Calculated properties

- formation of H3Si–AlCl–OH from AlCl and H3Si–OH by insertion: MP2 (Psi4) insertion barrier height 43.04 kJ mol⁻¹